Computed values

GGA-PBEsol run on BaGeOsO6 [P312], (11-20) surface, 7.7 Å film finished: ionisation energy = 5.6 eV
PBEsol+D3(BJ) run on (010)-oriented orthorhombic HgZn4S4Se surface [Imm2], thickness t = 7.8 Å finished: ionisation energy = 5.5 eV
HSEsol run on (11-20)-oriented trigonal CsZnInCl6 surface [P312], thickness t = 6.5 Å finished: ionisation energy = 8.4 eV
LDA run on (110)-oriented cubic Sr2RuH6 surface [Fm-3m], thickness t = 5.3 Å finished: ionisation energy = 3.8 eV
SG4 run on NbS2F2 [P-1], sheet, 2 layers finished: ionisation energy = 5.3 eV
GGA-PBEsol run on (100)-oriented tetragonal Ba2YTaO6 surface, thickness t = 5.9 Å finished: ionisation energy = 4.9 eV
r²SCAN run on (11-20)-oriented hexagonal FrPbCO3F surface [P-6m2], thickness t = 10.8 Å finished: ionisation energy = 5.6 eV
SOGGA run on (100)-oriented tetragonal BiSO surface [I4/mmm], thickness t = 7.8 Å finished: ionisation energy = 4.5 eV
HSE run on MgZn2S2Te [Imm2], (100) surface, 4.0 Å film finished: ionisation energy = 5.9 eV
HSE run on (010)-oriented orthorhombic LiCNS surface [Pnma], thickness t = 3.6 Å finished: ionisation energy = 7.2 eV
r²SCAN run on (11-20)-oriented rhombohedral Cd4ZnSe2Te3 surface [R3m], thickness t = 6.6 Å finished: ionisation energy = 5.7 eV
PBEsol+D3 run on (100)-oriented orthorhombic BaS3 surface [Aea2], thickness t = 10.3 Å finished: ionisation energy = 4.0 eV
GGA-PBEsol run on Cd4ZnSeTe4 [I-4m2], (100) surface, 4.5 Å film finished: ionisation energy = 5.3 eV
LDA run on (11-20)-oriented hexagonal LaScO3 surface [P-6m2], thickness t = 17.8 Å finished: ionisation energy = 5.2 eV
HSE run on (010)-oriented orthorhombic GeSiO4 surface [Cmmm], thickness t = 6.1 Å finished: ionisation energy = 9.2 eV
GGA-PBEsol run on (010)-oriented orthorhombic CuInS2 surface [Pna21], thickness t = 3.9 Å finished: ionisation energy = 5.2 eV [experimental value: CuInS2 (I-42d): ionisation energy = 5.05 eV]